1. In2Ga2P2SbAs (Cm): PBE0 (remark: doubtful: it includes the strain energy of another functional's geometry) relative energy vs. the Pm ordering with 62% heteroatomic pairs 18.05 meV per atom